the aqueous oxidation of the Si-Si bond of SiHF2-SiH3 (a cluster model of silicon) by ClO⁻, 3 further explicit waters, etchant at 1 mol/L, multistep oxidation
functional: ωB97M-V/C-PCM//B3LYP-D4
remark: this method missed its lab check; no saddle was found, so a constrained structure stands in for it
ΔG‡_TS2 vs. infinitely separated reactants, Si-O formation with Si-O scission, 25 °C: 29.3 kJ/mol

HF etching of the B–N bond of B(NH$_2$)(OH)–NHB(NH$_2$)$_2$ in water, a cluster representation of boron nitride, associative pathway, 3 additional explicit waters, etchant concentration 1 mol/L
functional: LC-ωPBE-D3(BJ)/SMD//B3LYP-D4
remark: this method missed its lab check; in ωB97M-V/SMD it lies below a neighboring minimum, so is no barrier from that side
Gibbs free energy of the second transition state (H transfer) relative to the separated reactants at 25 °C: 3.5 kJ/mol
relative Gibbs energy of the third transition state (hydrogen transfer, 25 °C, separated reactants = 0): 3.1 kJ/mol

aqueous-phase oxidation of Zn(OH)(H$_2$O)$_2$-TeH (a model cluster for ZnTe) with Br$_2$ at the Zn-Te bond, explicit solvation by 3 extra waters, 1 molar etchant, oxidation in more than one elementary step
functional: r2SCAN-D4/SMD//B3LYP-D4
remark: this method missed its lab check; no saddle was found, so a constrained structure stands in for it; in ωB97M-V/SMD it lies below a neighboring minimum, so is no barrier from that side; includes the metal's uptake of water; the metal may hold too few waters
ΔG‡ of TS2 (Br–Br scission, 25 °C) measured from the separated reactants: -94.9 kJ/mol
free-energy change at 25 °C on going from the isolated reactants to the third transition state (formation of the Te-Br bond): -126.5 kJ/mol

wet-etch step in which aqueous OH⁻ and N(CH$_3$)$_4$⁺ together break the Si-Ge bond of the SiGe model SiH(GeH$_3$)(OH)-GeH$_3$, 3 additional explicit water molecules, 1 M preassociated etchant, associative pathway
functional: r2SCAN-D4/SMD//B3LYP-D4
remark: this method missed its lab check; in ωB97M-V/SMD it lies below a neighboring minimum, so is no barrier from that side
Gibbs free energy of TS2 (Si–Ge bond cleavage) relative to the separated reactants at 25 °C: 3.3 kJ/mol

solution-phase Si–Br scission by HF (halogen-etched silicon model cluster SiH$_2$(SiH$_3$)–Br, water as solvent), associative pathway, 3 additional explicit waters, etchant concentration 1 mol/L
functional: PBE0-D3(BJ)/SMD//B3LYP-D4
remark: this method missed its lab check; no saddle was found, so a constrained structure stands in for it
Gibbs free energy of TS2 (Si–Br bond cleavage) relative to the separated reactants at 25 °C: 4.7 kJ/mol

F⁻ attack on the Si-Si bond of SiH$_3$-SiH$_3$ in aqueous solution (silicon cluster model), cluster-continuum, 1 added explicit waters, etchant at 1 M, addition–elimination via an adduct
functional: LC-ωPBE-D3(BJ)/SMD//B3LYP-D4
remark: this method missed its lab check; no saddle was found, so a constrained structure stands in for it; in ωB97M-V/SMD it lies below a neighboring minimum, so is no barrier from that side; with so few waters the separated reactants lie too high, so the etchant seems too reactive
ΔG‡ of TS2 (Si–Si scission, 25 °C) measured from the separated reactants: 63.9 kJ/mol

aqueous Si-Si bond cleavage of SiHF-Si by water with NH$_3$ assisting, ten-atom silicon cage capped with H, edge site, as on the (100) face (cluster model), associative pathway, 3 additional explicit waters, etchant concentration 1 mol/L
functional: ωB97M-V/C-PCM//B3LYP-D4
remark: this method missed its lab check; no saddle was found, so a constrained structure stands in for it
ΔG‡ of TS2 (Si–Si scission, 25 °C) measured from the separated reactants: 30.1 kJ/mol

hydrolytic cleavage of the silicon–germanium bond of the SiGe model compound SiH(GeH$_3$)(OH)-GeH$_3$ by H$_3$O⁺ in aqueous acid, 3 more waters included explicitly, 1 mol dm⁻³ etchant, proceeds directly with no adduct
functional: r2SCAN-D4/SMD//B3LYP-D4
remark: this method missed its lab check; in ωB97M-V/SMD it lies below a neighboring minimum, so is no barrier from that side; probably too high, as the hydronium must stay beside the bond
Gibbs free energy of TS2 (2 H transfers) relative to the separated reactants at 25 °C: 94.5 kJ/mol

Ge-Ge bond cleavage by F⁻ in the germanium cluster model GeH$_2$(GeH$_3$)-GeH$_3$ in water, 2 more waters included explicitly, 1 mol dm⁻³ etchant, proceeds directly with no adduct
functional: r2SCAN-D4/SMD//B3LYP-D4
remark: this method missed its lab check; no saddle was found, so a constrained structure stands in for it
Gibbs energy of the Ge–O bond-forming transition state (TS2) at 25 °C measured from the reactants at infinite separation: 130.5 kJ/mol

the aqueous cleavage of the Si-Cl bond of Si(SiH3)3-Cl (a cluster model of silicon after a halogen's etch) by HO2⁻ (keeping its O-O bond), 3 further explicit waters, etchant at 1 mol/L, associative path
functional: r2SCAN-D4/SMD//B3LYP-D4
remark: this method missed its lab check; no saddle was found, so a constrained structure stands in for it; in ωB97M-V/SMD it lies below a neighboring minimum, so is no barrier from that side
Gibbs free energy of TS2 (Si–Cl bond cleavage) relative to the separated reactants at 25 °C: -51.7 kJ/mol

Si–Si scission by NH$_3$(aq) in SiH$_3$-SiH$_3$ (Si cluster model), 3 more waters included explicitly, 1 mol dm⁻³ etchant, proceeds directly with no adduct
functional: ωB97M-V/C-PCM//B3LYP-D4
remark: this method missed its lab check; no saddle was found, so a constrained structure stands in for it
Gibbs energy of the Si–O bond-forming transition state (TS2) at 25 °C measured from the reactants at infinite separation: 145.2 kJ/mol

Sn-O bond breaking by H$_2$O$_2$(aq), without O-O scission, in SnO$_2$ modeled as a Sn(OH)F$_2$-OSn(OH)$_3$ cluster, with 3 extra explicit water molecules and 1 M etchant, route where the new group first attaches to the metal
functional: ωB97M-V/SMD//B3LYP-D4
remark: this method missed its lab check; no saddle was found, so a constrained structure stands in for it; includes the metal's uptake of water; the metal may hold too few waters; forms with a further bridge, which can be much lower, were left out
Gibbs free energy of TS2 (Sn–O bond cleavage with H transfer) relative to the separated reactants at 25 °C: -75.3 kJ/mol

the aqueous cleavage of the Si-N bond of SiF3-N(CH3)2 (a cluster model of SiCN) by water, 3 further explicit waters, in pure water, associative path
functional: PBE0-D3(BJ)/SMD//B3LYP-D4
remark: this method missed its lab check; in ωB97M-V/SMD it lies below a neighboring minimum, so is no barrier from that side; a structure keeps a stray imaginary mode
Gibbs free energy of the second transition state (H transfer) relative to the separated reactants at 25 °C: 26.3 kJ/mol

neutral Si–N bond hydrolysis in SiF$_3$–NHCH$_3$ (SiCN cluster model) in water, in neat water with 3 additional explicit waters, associative route
functional: ωB97M-V/C-PCM//B3LYP-D4
remark: this method missed its lab check; a structure keeps a stray imaginary mode
Gibbs free energy of the second transition state (H transfer) relative to the separated reactants at 25 °C: 25.4 kJ/mol

the aqueous cleavage of the Si-Ge bond of SiH2(GeH3)-GeH3 (a cluster model of SiGe) by HF2⁻, 4 further explicit waters, etchant at 1 mol/L, associative path
functional: LC-ωPBE-D3(BJ)/SMD//B3LYP-D4
remark: this method missed its lab check; no saddle was found, so a constrained structure stands in for it; in ωB97M-V/SMD it lies below a neighboring minimum, so is no barrier from that side
Gibbs free energy of TS2 (Si–Ge bond cleavage) relative to the separated reactants at 25 °C: 93.8 kJ/mol

Si–O bond cleavage in Si(OH)F$_2$-OSiH$_3$ (a cluster model of SiO$_2$) by H$_3$PO$_4$ in aqueous solution, associative pathway, 6 additional explicit waters, etchant concentration 1 mol/L
functional: PBE0-D3(BJ)/SMD//B3LYP-D4
remark: this method missed its lab check; in ωB97M-V/SMD it lies below a neighboring minimum, so is no barrier from that side
Gibbs free energy of the second transition state (H transfer) relative to the separated reactants at 25 °C: 47.6 kJ/mol
relative Gibbs energy of TS3 (Si-O scission, 25 °C, separated reactants = 0): 51.8 kJ/mol